orthorhombic Co1 Cu1 Ni1 Ti1 (Pmmm) was studied in PBEsol, where its lowest Γ-point phonon frequency excluding acoustic modes (imaginary reported as negative) equals 190.5 cm⁻¹.
cubic Rh1 Ru1 Ti1 Tl1 (F4̄3m) was studied in PET-OMat-S (machine-learned potential), where its lowest Γ-point phonon frequency excluding acoustic modes (imaginary reported as negative) equals 168.7 cm⁻¹.